Simulation summary

Hf$_3$Ge$_2$ [P4/mbm], Ca$_{\mathrm{Hf}}$ defect (4-fold site), 1 in 18 by DFT (PBEsol) → substitutional energy 1.56 eV
ikunolite (Bi4S3) [R-3m], Se substituting for S (6-fold site), 1 in 12 by HSE06+D3(BJ) (remark: doubtful: it includes the strain energy of another functional's geometry) → substitutional energy 0.20 eV
SrHfO$_3$ [Cmcm], Cd$_{\mathrm{Sr}}$ defect (8-fold site), 1 in 8 by r2SCAN meta-GGA (remark: doubtful: the cell's symmetry or starting geometry may have kept it from a lower structure) → substitutional energy 5.07 eV
Zr$_3$TiN [R-3m], O$_{\mathrm{N}}$ defect, 1 in 7 by r2SCAN meta-GGA → substitutional energy -2.07 eV
MgPt5P [P4/mmm], Pb substituting for Mg, 1 in 4 by DFT-LDA (remark: doubtful: it includes the strain energy of another functional's geometry) → substitutional energy 2.30 eV
Hf2PdAl3 [P63/mmc], Si substituting for Al, 1 in 18 by HSE06 hybrid DFT → substitutional energy -0.14 eV
ZrTaMo2S8 [Pmm2], Bi substituting for Mo (site 1 of 2), 1 in 4 by PET-OMAD-S (machine-learned potential) (remark: doubtful: it includes the strain energy of another functional's geometry) → substitutional energy 4.10 eV
ferroelectric LiNbO3 [R3c], Se substituting for O, 1 in 24 by DFT (PBEsol) (remark: doubtful: the cell isn't fully relaxed) → substitutional energy 5.18 eV